Calculated properties

monoclinic hafnium dioxide, Ta–Y defect pair (Ta(Hf)–Y(Hf)), charge +1, spin 1/2, about C1 symmetry, nucleus: Hf with 7 O at 2.03 to 2.29 Å, 2.14 Å from the atom with the most spin | HSE06 (remark: the isotropic part lacks core polarization) | isotropic hyperfine coupling constant of ¹⁷⁷Hf -17.8 MHz | dipolar ¹⁷⁷Hf hyperfine coupling constant T (A∥ = a_iso + 2T) -0.80 MHz